{"compound": "GdBa4SbO8", "space_group": "Cmmm, no. 65", "method": "r²SCAN", "absolute value of eQV_zz/h at the antimony nucleus [MHz]": 18.4, "highest nuclear quadrupole resonance frequency of antimony [MHz]": 5.14}
{"compound": "KCu2H3P2O8F2", "space_group": "C2/m", "method": "r2SCAN+U", "absolute value of eQV_zz/h at the copper nucleus [MHz]": 111, "highest nuclear quadrupole resonance frequency of copper [MHz]": 55.9, "principal component of the electric field gradient at the phosphorus site [×10²¹ V/m²]": 8.76, "electric field gradient asymmetry η at the phosphorus nucleus": 0.22, "principal component of the electric field gradient at the fluorine site [×10²¹ V/m²]": 16.8, "electric field gradient asymmetry η at the fluorine nucleus": 0.03}
{"compound": "GaBiO4", "space_group": "Cmmm, no. 65", "method": "r²SCAN", "absolute value of eQV_zz/h at the gallium nucleus [MHz]": 15.3, "highest nuclear quadrupole resonance frequency of gallium [MHz]": 7.96}
{"compound": "PtBiSbO6", "space_group": "P-31c, no. 163", "method": "r²SCAN", "absolute value of eQV_zz/h at the antimony nucleus [MHz]": 92.7, "highest nuclear quadrupole resonance frequency of antimony [MHz]": 27.8, "principal component of the electric field gradient at the oxygen site [×10²¹ V/m²]": -12.8, "electric field gradient asymmetry η at the oxygen nucleus": 0.39, "absolute value of eQV_zz/h at the oxygen nucleus [MHz]": 7.95, "highest nuclear quadrupole resonance frequency of oxygen [MHz]": 2.32}